Ba3PbSe4 (Pm-3m)
functional: PBEsol
formation energy per atom: -1.67 eV atom⁻¹